Calculated properties

1. Cu2MnSiTe4 (I-42m, #121), at a temperature of 600 K: r2SCAN+rVV10 median mean free path of heat-carrying phonons 62 nm, median v_g (heat carriers) 1.9 km/s, median lifetime of heat-carrying phonons 27 ps
2. HfTiF6 (R-3m): r2SCAN+U energy above the hull (EAH) 33 meV/atom, density 4.03 g/cc, formation energy with SOC -3.787 eV per atom
3. alpha-Sr2P2O7, n-type conduction: HSE06+SOC peak thermoelectric power factor per relaxation time at 300 K 2.9 ×10¹⁰ W/(m K² s), peak thermoelectric power factor per relaxation time at 600 K 8.4 ×10¹⁰ W/(m K² s), peak thermoelectric power factor per relaxation time at 900 K 15 ×10¹⁰ W/(m K² s)
4. Bi2Ti4O11 (C2/c, #15), n-type conduction: r2SCAN+SOC thermoelectric power (TEP) at 600 K with doping of 1e+18 per cubic centimetre -682 μV/K, thermoelectric power (TEP) at 600 K with doping of 1e+19 per cubic centimetre -484 μV/K, thermoelectric power (TEP) at 600 K with doping of 1e+20 per cubic centimetre -288 μV/K, thermoelectric power (TEP) at 600 K with doping of 1e+21 per cubic centimetre -105 μV/K
5. Ta9NbO25 (I-4): r2SCAN meta-GGA volume per atom 14 Å3/atom
6. Ba2PdH4 (Pnma, #62), mobile holes (h⁺): HSE06+SOC thermoelectric power (TEP) at 900 K with doping of 1e+18 per cubic centimetre 773 μV/K, thermoelectric power (TEP) at 900 K with doping of 1e+19 per cubic centimetre 574 μV/K, thermoelectric power (TEP) at 900 K with doping of 1e+20 per cubic centimetre 376 μV/K, thermoelectric power (TEP) at 900 K with doping of 1e+21 per cubic centimetre 182 μV/K
7. BiTiNbO6 (P1), at 300 K: r2SCAN meta-GGA lattice heat conductivity 2.4 W/m·K, phonon thermal conductivity of the isotopically pure crystal 2.4 W/m·K, κ_L at 100 nm grain size 1.9 W/m·K, thermal diffusivity due to phonons 1.0 mm²/s, constant-volume volumetric heat capacity ρc_v 2.39 MJ/(m³ K), heat-capacity-weighted phonon–phonon linewidth in per cent of frequency 3.7
8. DyRuAsO (P4/nmm): r2SCAN meta-GGA median phonon energy weighted by contribution to the resistivity at 77 K 8.8 meV